Computed values

When SnSi7 (space group Pmm2) (lattice fixed to that of GeSi7) is calculated with DFT-r2SCAN, the lowest optical phonon at the zone centre (negative if imaginary) is 76.82 cm⁻¹. We ran DFT-PBEsol on A-type La2O3 (+2.25% shear deformation between [1-100] and [11-20]) and found that its lowest optical phonon at the zone centre (negative if imaginary) is 103.6 cm⁻¹. When CaLa2NbO6 (space group P21/c) is calculated with MACE-MPA-0 (machine-learned potential), the lowest optical phonon at the zone centre (negative if imaginary) is 60.82 cm⁻¹. When hexagonal-diamond Ge (space group P63/mmc) (-2.4% biaxial strain parallel to (10-10), zero out-of-plane strain) is calculated with DFT-PBEsol (remark: doubtful: the k-mesh, or the interpolation on it, may be too coarse), the lowest optical phonon at the zone centre (negative if imaginary) is 38.89 cm⁻¹.